{"compound": "the reaction Ru(dmpd)2* → Ru(CH3C(CH)CHC(CH2)CH3)(dmpd)* + H* on Ru(10-15)", "system": "dmpd: 2,4-dimethylpentadienyl", "method": "harmonic transition-state theory on r2SCAN+rVV10//rev-vdW-DF2", "remark": "the same calculation in rev-vdW-DF2 missed its lab check on barriers", "log10 of the forward rate constant in s⁻¹ (200 °C)": 13.0, "log10 of the forward rate constant in s⁻¹ (300 °C)": 13.1, "log10 of the forward rate constant in s⁻¹ (400 °C)": 13.1, "log10 of the backward rate constant in s⁻¹ (300 °C, per site at unit coverages)": -2.7, "log10 of the reaction probability per collision from the gas (300 °C)": 0.0}